When LaPd$_2$In(10$\bar{1}$0) (space group P6$_3$/mmc) (top layer half a layer of In, then LaPd$_2$) is calculated with DFT-r2SCAN, the tensile surface stress averaged over directions is 1.5 N/m.
When CsTbSiS$_4$(001) (space group P2$_1$2$_1$2$_1$) (top layer Cs, then S) is calculated with r2SCAN+rVV10 (remark: 4f levels left out), the tensile surface stress averaged over directions is 0.1 N/m.
When K$_2$PdAs$_2$(110) (space group Cmcm) (top layer K, then As) is calculated with r2SCAN+rVV10, the tensile surface stress averaged over directions is 0.2 N/m.
We ran DFT-r2SCAN on Mn$_3$Co$_4$Ge(101) (space group I4/mmm) (top layer half a layer of Ge, then Co) and found that its tensile surface stress averaged over directions is -0.5 N/m.
We ran DFT-r2SCAN on the (100) surface of Ba2Si (space group Pnma) (ending in Ba over Ba) and found that its tensile surface stress averaged over directions is 0.9 N/m.
We ran DFT-r2SCAN on CoPd$_2$Pt$_2$(103) (space group I4/mmm) (top layer half a layer of Co, then Pt) and found that its tensile surface stress averaged over directions is 2.3 N/m.
When ScRe$_2$(10$\bar{1}$0) (space group P6$_3$/mmc) (top layer Sc$_2$Re, then 2 Re) is calculated with DFT-r2SCAN, the tensile surface stress averaged over directions is 2.0 N/m.
When NdNiC$_2$(100) (space group Amm2) (top layer half a layer of Nd, then NiC$_2$) is calculated with DFT-r2SCAN, the tensile surface stress averaged over directions is 1.0 N/m.
When Zr$_4$Co$_4$Ge$_7$(101) (space group I4/mmm) (top layer half a layer of Zr$_2$Ge$_2$, then 2 Co) is calculated with DFT-r2SCAN, the tensile surface stress averaged over directions is 1.1 N/m.
We ran DFT-r2SCAN on the (100) surface of UPt4Au (space group F-43m) (ending in half a plane of U over 2 Pt) and found that its tensile surface stress averaged over directions is 2.1 N/m.
We ran DFT-r2SCAN on TaNiP(001) (space group Pnma) (top layer Ni, then P) and found that its tensile surface stress averaged over directions is 3.0 N/m.
When TmPt$_2$Si$_2$(001) (space group I4/mmm) (top layer half a layer of Tm, then Si) is calculated with DFT-r2SCAN, the tensile surface stress averaged over directions is 1.7 N/m.
We ran r2SCAN+rVV10 on TeSe$_2$(10$\bar{1}$10) (space group R$\bar{3}$m) (top layer Se, then Te) and found that its tensile surface stress averaged over directions is 0.2 N/m.
When BaSr$_2$FeO$_5$(001) (space group Immm) (top layer Sr, then O) is calculated with DFT-r2SCAN, the tensile surface stress averaged over directions is 0.2 N/m.
We ran DFT-r2SCAN on YCuHfS$_4$(011) (space group Imma) (top layer half a layer of Y, then Cu) and found that its tensile surface stress averaged over directions is -0.2 N/m.
We ran r2SCAN+rVV10 on wurtz-stannite AgCd$_2$GaSe$_4$(010) (top layer Se, then Ag) and found that its tensile surface stress averaged over directions is 0.4 N/m.
When the (31-2) surface of Zr4N5 (space group C2/m) (ending in N over Zr4N3) is calculated with DFT-r2SCAN, the tensile surface stress averaged over directions is 2.7 N/m.
When tetragonal YbC$_2$(001) (top layer C, then Yb) is calculated with DFT-r2SCAN, the tensile surface stress averaged over directions is 1.0 N/m.
We ran DFT-r2SCAN on the (110) surface of SrPtGe (space group P213) (ending in Sr over SrPtGe) and found that its tensile surface stress averaged over directions is 0.4 N/m.
We ran DFT-r2SCAN on La$_3$Ag$_4$Si$_4$(010) (space group Immm) (top layer La$_3$Ag$_4$Si$_4$, then La$_3$Ag$_4$Si$_4$) and found that its tensile surface stress averaged over directions is 0.9 N/m.
When the (100) surface of MgPtNbO6 (space group P42nm) (ending in 3 O over MgPtNb) is calculated with DFT-r2SCAN, the tensile surface stress averaged over directions is 0.5 N/m.
When CoPd$_2$Te$_2$(010) (space group Ibam) (top layer Te, then Pd) is calculated with DFT-r2SCAN, the tensile surface stress averaged over directions is 1.9 N/m.
When CaRhSn$_2$(010) (space group Cmcm) (top layer Ca, then 2 Sn) is calculated with DFT-r2SCAN, the tensile surface stress averaged over directions is 0.7 N/m.
We ran DFT-r2SCAN on A15 V$_3$Sb(211) (top layer V, then VSb) and found that its tensile surface stress averaged over directions is 2.0 N/m.